Calculated properties

PET-MAD-S 1.6 (machine-learned potential) gives Bi2RbCsS4 (space group C2) a bulk modulus B_0 of 14 GPa.
LDA gives ZrTe2 (space group C2/m) a bulk modulus B_0 of 73 GPa.
PET-OMAD-S (machine-learned potential) gives InGa2B3AsSb5 (space group Pmm2) a bulk modulus B_0 of 69 GPa.
MEAM (force field) predicts that Cu8Pt (space group I4/mmm) has a bulk modulus B_0 of 149 GPa.
r²SCAN predicts that Rh2Y5O12 (space group C2/m) has a bulk modulus B_0 of 164 GPa.
GGA-PBEsol gives Pt7AlGe2 (space group I4/mmm) a bulk modulus B_0 of 220 GPa.
r²SCAN gives HfZnLi2S4 (space group P-42m) a bulk modulus B_0 of 44 GPa.
GGA-PBEsol predicts that AlPd2Zr3 (space group P4/mmm) has a bulk modulus B_0 of 133 GPa.
PET-OMAD-S (machine-learned potential) gives ZnAg2GeS4 (space group Pmn21) a bulk modulus B_0 of 66 GPa.
GGA-PBEsol gives ScPO4 (space group Cmcm) a bulk modulus B_0 of 97 GPa.
GGA-PBEsol gives AgBaAsTe3 (space group P21/m) a bulk modulus B_0 of 33 GPa.
GGA-PBEsol gives Mo2LaSi2C (space group P4/mmm) a bulk modulus B_0 of 180 GPa.
r²SCAN predicts that MgBa (space group Pmma) has a bulk modulus B_0 of 17 GPa.
GGA-PBEsol predicts that In6N3PAs2 (space group P31m) has a bulk modulus B_0 of 80 GPa.
PET-OMat-S (machine-learned potential) gives CsRb3Se12 (space group P1) a bulk modulus B_0 of 8 GPa.
SevenNet-0 (machine-learned potential) predicts that Al2Ga2ZnMgO8 (space group Imm2) has a bulk modulus B_0 of 172 GPa.
MACE-MPA-0 (machine-learned potential) predicts that Ti3Mn2O8 (space group C2/m) (remark: not the ground state) has a bulk modulus B_0 of 149 GPa.
PET-MAD-S 1.6 (machine-learned potential) predicts that Hg3Au2Y2 (space group C2/m) has a bulk modulus B_0 of 70 GPa.
PET-MAD-S 1.6 (machine-learned potential) gives Ba3Sr3Bi2SbCl3 (space group Cm) a bulk modulus B_0 of 22 GPa.
GGA-PBEsol gives Si6Ge5C (space group P31m) a bulk modulus B_0 of 95 GPa.
MACE-MPA-0 (machine-learned potential) predicts that Y8C2BiSb3 (space group Amm2) has a bulk modulus B_0 of 65 GPa.
SevenNet-0 (machine-learned potential) gives Co8Ti3ZrSc4 (space group Pm-3m) a bulk modulus B_0 of 141 GPa.
GGA-PBEsol gives Ti2ScKO6 (space group C2/c) a bulk modulus B_0 of 63 GPa.
MACE-MPA-0 (machine-learned potential) gives CdZn3STe3 (space group Amm2) a bulk modulus B_0 of 47 GPa.
PET-OMat-S (machine-learned potential) predicts that CuCoHf2Ge2 (space group P3m1) has a bulk modulus B_0 of 140 GPa.
GGA-PBEsol predicts that MoW3Ta3 (space group R3m) has a bulk modulus B_0 of 266 GPa.
PET-OMat-S (machine-learned potential) predicts that Pd6Ag2Cu3 (space group R-3m) has a bulk modulus B_0 of 140 GPa.
r²SCAN gives MoO3 (space group P4/nmm) a bulk modulus B_0 of 114 GPa.
PET-MAD-S 1.6 (machine-learned potential) gives Mo5Ti4 (space group I4/mmm) a bulk modulus B_0 of 148 GPa.
GGA-PBEsol gives MgCa3O4 (space group Cmmm) a bulk modulus B_0 of 123 GPa.
PET-OMat-S (machine-learned potential) gives Mn5WTa4 (space group P4/mmm) a bulk modulus B_0 of 233 GPa.
PET-OMat-S (machine-learned potential) predicts that MnFeAs (space group F-43m) has a bulk modulus B_0 of 175 GPa.